First-principles data

crystal & symmetry & functional & result \\
\hline
In$_3$B$_2$AsSb$_4$ & #160 & HSE06 hybrid DFT & formation energy per atom 0.23 eV atom⁻¹ \\
Li$_2$YSbTe$_3$Se & #6 & HSE06 hybrid DFT & theoretical band gap 1.33 eV \\